rhombohedral Os₂Ba₆N₆O (#148) by r²SCAN -> volume 21.8 Å³ per atom
Ca6ZnAl (I4/mmm), (100) surface, 13.2 Å film by HSEsol (remark: doubtful) -> density of states within about 0.2 eV of the Fermi level 0.711 states/eV per atom
orthorhombic Si₂GeSn(010) slab (#42), H-passivated thin film, t = 4.8 Å by HSE -> electron affinity 3.54 eV
NiAgIn2 (Imm2), (100) surface, 8.8 Å film by r²SCAN+rVV10 -> surface energy 1.14 J/m²
Zn26FeSe27 (F-43m) by GGA-PBEsol -> calculated widest gap near the Fermi level 0.644 eV, calculated gap between filled and empty levels 0.000 eV
monoclinic In₂B₂PAs₃(010) slab (#8), 7.5 Å thin film by HSE12s -> electron affinity 3.86 eV
trigonal TiZr₂Pb₃O₉ (#156), Va_O[0] center (next to 1 Ti and 1 Zr), 30-atom cell, chemical potentials of the pure elements by HSE (remark: doubtful: it includes the strain energy of another functional's geometry) -> defect formation energy 4.85 eV
monoclinic ZrS₂ (zirconium disulphide) (#11) by MACE-MPA-0 (machine-learned potential) -> volume 20.9 Å³ per atom
In4GaAs2Sb3 (I-4m2) by AM05 (remark: doubtful: it includes the strain energy of another functional's geometry) -> energy of formation -0.14 eV per atom
orthorhombic Ca₂Cs₄Cl₄IBr₃ (#38) by PET-OMAD-S (machine-learned potential) -> transverse speed of sound in a polycrystal 1.466 km/s, elastic Debye temperature 146.3 K
triclinic LiPVO₄F (#2) by HSE -> calculated widest gap near the Fermi level 3.095 eV, calculated gap between filled and empty levels 3.095 eV
triclinic Pt₃Mg₅ (#2), Va_Pt[0] center (8-fold site), 32-atom supercell by GGA-PBEsol -> mean outward shift of the defect site's first shell of neighbours 0.060 Å, largest shift of a host atom 0.152 Å
ScTiCu4Al2 (P4/mmm), neutral Sc vacancy, 32-atom cell by r²SCAN -> mean outward shift of the defect site's first shell of neighbours -0.111 Å, largest shift of a host atom 0.192 Å
Sn2S3Se (P-1) by HSE06+D3 -> lattice constant a 6.634 Å, lattice constant b 7.376 Å, lattice constant c 7.377 Å, density 4.634 g/cm³, mean distance to the nearest neighbour 2.580 Å, mean spacing of the layers 6.273 Å
orthorhombic Al₂BAs₃(100) slab (#44), 11.2 Å thin film by PBEsol+D3(BJ) (remark: doubtful: it includes the strain energy of another functional's geometry) -> surface energy 1.05 J/m²
Mn5Te6 (R-3) by r²SCAN (remark: doubtful: it relaxed to a cell whose proportions differ from the given one's by over 8%) -> longitudinal speed of sound in a polycrystal 3.472 km/s, transverse speed of sound in a polycrystal 1.671 km/s, elastic Debye temperature 188.3 K